{"compound": "PtNi3Si4", "space_group": "P21/m", "method": "vdW-DF-cx", "N(E) within ~0.4 eV of EF [states/eV per atom]": 0.288}
{"compound": "La3TiAlS7", "space_group": "P63", "method": "PBEsol", "N(E) within ~0.4 eV of EF [states/eV per atom]": 0.321, "spin polarisation near the Fermi level [%]": 47.30, "highest spin moment of any atom [μ_B]": 0.784}